[HLE16] YCuSnSe2S (space group Cc, monoclinic), +2.4% biaxial strain parallel to (100), zero out-of-plane strain: calculated smallest direct gap = 1.997 eV
[DFT-PBEsol] Na2KPO4 (space group I-42m, tetragonal): shear modulus (Hill average) = 23.54 GPa, Young's modulus (Hill average) = 60.80 GPa, elastic constant C11 = 110.5 GPa, elastic constant C12 = 21.64 GPa, elastic constant C13 = 37.92 GPa
[SCAN] PdCuAsSe (space group P4/nmm, tetragonal): calculated band gap = 0.00 eV
[vdW-DF-cx] MgLu2O4 (space group Imma) (remark: doubtful: it includes the strain energy of another functional's geometry): formation energy = -3.38 eV/atom
[DFT-PBEsol] BaGa3Si (space group I4mm, tetragonal) (remark: without LO-TO splitting): highest zone-center phonon = 305 cm-1
[DFT-r2SCAN] InAl4N5 (space group Imm2), -1% biaxial strain in the (001) plane: lowest optical phonon at the zone centre (negative if imaginary) = 123.0 cm⁻¹, mean lattice thermal conductivity at 300 K = 87.41 W/(m K), mean lattice thermal conductivity at 300 K with a single isotope of each element = 87.75 W/(m K)
[PET-OMat-S (machine-learned potential)] La2Ru4ZnSi3 (space group P-4m2, tetragonal): formation energy = -0.63 eV/atom
[Stillinger-Weber (force field)] CdHgZnTe3 (space group Imm2) (remark: without LO-TO splitting): highest zone-center phonon = 258 cm-1
[DFT-r2SCAN] B2NAs (space group P-4m2, tetragonal), under uniaxial strain of +0.8% in the [001] direction: volume = 9.6 Å³/atom
[r2SCAN0] CrAs2 (chromium diarsenide) (space group P63/mmc, hexagonal): volume = 16.4 Å³/atom
[MACE-MPA-0 (machine-learned potential)] BaAg2GaGe (space group I4mm): bulk modulus = 51 GPa
[DFT-r2SCAN] InGa2Al3As4Sb2 (space group Cm, monoclinic) (remark: without LO-TO splitting): highest zone-center phonon = 357 cm-1